Simulation summary

Formula  Space group  Case  Method  Remark  q_max (stable charge states) [e]  Minimum stable charge q_min [e]
HZO  P-1  Y atom occupying a Zr lattice site (Y_Zr), chemically ordered alloy  DD-RSH-CAM  this method missed its lab check  1  -1
wurtzite ZnO  P63mc  Ge on Zn's site  DD-RSH-CAM  a further charge may be stable  2  0.00
gallium antimonide-I  -  Mn atom occupying a Ga lattice site (Mn_Ga)  DD-RSH-CAM  this method missed its lab check  0.00  -1
GaAl7N8  Cm  interstitial C, an ordered alloy  HSE06  a lower state may be missing; this method missed its lab check  4  -2